Calculated properties

## Ir(hfac)(CO)₂* → Ir(hfac)(CO)* + CO* on Ir(211) with 5.5 H atoms nm⁻² preadsorbed, 1.82 nm² cell, hfac: hexafluoroacetylacetonate
harmonic transition-state theory on RPBE//rev-vdW-DF2 results
remark: may be too fast, as any rise to the separated fragments isn't counted
log10 of the forward rate constant in s⁻¹ (200 °C): 12.5
log10 of the forward rate constant in s⁻¹ (300 °C): 12.6
log10 of the forward rate constant in s⁻¹ (400 °C): 12.6
log10 of the reaction probability per collision from the gas (300 °C, if the layer doesn't block it): -4.3